DFT results

| formula | symmetry | case | theory | volume per atom [Å3/atom] |
|---|---|---|---|---|
| Co1 Ni1 Si4 | P4/mmm | - | PBE | 13.0 |
| C2 Nb2 Ta1 Ti1 | P3m1 | m/n superlattice, m = 2, n = 2 | PET-OMat-S (machine-learned potential) | 13.9 |